DFT results

MACE-MPA-0 (machine-learned potential) gives orthorhombic Ni-Ag-Cu compound NiAgCu6 (space group Pmm2) (-1% biaxial strain in the (010) plane) an E(ε) − E(0) of 2.111 meV/atom and a mean in-plane stress σ_∥ (positive = tensile) of -2.748 GPa.
PBEsol predicts that Hg5ZnS2Te4 (space group P3m1) (+1% uniaxial strain along [1-100]) has an E(ε) − E(0) of 0.310 meV/atom and a uniaxial stress (+ tensile, − compressive) of 0.377 GPa.
PET-OMat-S (machine-learned potential) gives tetragonal Ti-Nb-Cu compound Ti3NbCu2 (space group P4/mmm) (+2.4% biaxial strain in the (100) plane, other dimensions held) an E(ε) − E(0) of 13.14 meV/atom and a mean in-plane stress σ_∥ (positive = tensile) of 5.375 GPa.
PET-MAD-S 1.6 (machine-learned potential) predicts that rhombohedral CaGe2P2 (space group R-3m) (+1.6% biaxial strain in the (0001) plane, other dimensions held) has an E(ε) − E(0) of 5.040 meV/atom and a mean in-plane stress σ_∥ (positive = tensile) of 2.331 GPa.
PET-MAD-S 1.6+D3(BJ) (machine-learned potential) gives rhombohedral SiCl3 (space group R-3) (-1.6% biaxial strain in the (0001) plane) an E(ε) − E(0) of 0.967 meV/atom and a mean in-plane stress σ_∥ (positive = tensile) of -0.365 GPa.
PET-OMat-S (machine-learned potential) gives trigonal cesium potassium rhodium fluoride (CsKRhF6) (space group P3m1) (+1.5% shear strain between [0001] and [1-100]) (remark: doubtful: it relaxed to a cell whose proportions differ from the given one's by over 8%) an E(ε) − E(0) of 0.083 meV/atom and a stress in shear of 0.100 GPa.
MACE-MPA-0 (machine-learned potential) predicts that antiperovskite Sr3SnO (space group Pm-3m) (-3% biaxial strain in the (001) plane) has an E(ε) − E(0) of 16.79 meV/atom and a mean in-plane stress σ_∥ (positive = tensile) of -3.498 GPa.
PET-OMat-S+D3(BJ) (machine-learned potential) gives orthorhombic zirconium hafnium oxide (Zr3HfO8) (space group Pmm2) (+1.5% shear strain between [100] and [010]) an E(ε) − E(0) of 1.322 meV/atom and a stress in shear of 2.497 GPa.